According to r2SCAN+rVV10, RbAc2PaS6 in R3 has a volume per atom of 31.5 Å³/atom.

At the r2SCAN+rVV10 level, Ba2RhIrSi2 in #115 shows a theoretical electronic band gap of 0.00 eV.

At the r²SCAN level, La2PdPt3Si4 in #115 shows a Pt 5d PDOS per atom integrated over occupied states of 8.9, an occupied Pt 5d band center relative to the Fermi level of -4.31 eV, a Si 3p PDOS per atom integrated over occupied states of 2.8 and an occupied Si 3p band center relative to the Fermi level of -3.78 eV.

According to HSE06, spinel cobalt rhodite has a theoretical electronic band gap of 2.72 eV.